Calculated properties

With DFT (PBE), we obtain for the (110) surface of TiCo2Be in Fm-3m (7.9 Å film) a density of electronic states g(E) within roughly 0.2 eV on either side of the Fermi level of 0.654 states/eV per atom.

Calculations on the Ta2NbC3(10-10) surface in P-3m1 (5.5 Å slab) with DFT (PBE) yield a density of electronic states g(E) within roughly 0.2 eV on either side of the Fermi level of 0.378 states/eV per atom.

Calculations on TiTaAl4 in Amm2 with AM05 yield a density of electronic states g(E) within roughly 0.2 eV on either side of the Fermi level of 0.578 states/eV per atom.

Calculations on the (10-10) surface of ZrN in P63/mmc (11.0 Å film) with WC yield a density of electronic states g(E) within roughly 0.2 eV on either side of the Fermi level of 0.376 states/eV per atom.

With DFT (PBE), we obtain for AgTiGe in P-62m a density of electronic states g(E) within roughly 0.2 eV on either side of the Fermi level of 0.841 states/eV per atom, a degree of spin polarisation around E_F of 16.81 % and a maximum atom-resolved spin moment of 0.429 μB.

Calculations on the AuIn2Sn2(001) surface in C2/m (19.1 Å slab) with DFT (PBEsol) yield a density of electronic states g(E) within roughly 0.2 eV on either side of the Fermi level of 0.497 states/eV per atom.

With DFT (PBE), we obtain for the (001) surface of MnSe in Fm-3m (12.8 Å film) a density of electronic states g(E) within roughly 0.2 eV on either side of the Fermi level of 0.619 states/eV per atom, a degree of spin polarisation around E_F of -29.53 % and a maximum atom-resolved spin moment of 3.837 μB.

Calculations on the HfNbN2(010) surface in C2/m (4.6 Å slab) with r2SCAN meta-GGA yield a density of electronic states g(E) within roughly 0.2 eV on either side of the Fermi level of 0.672 states/eV per atom.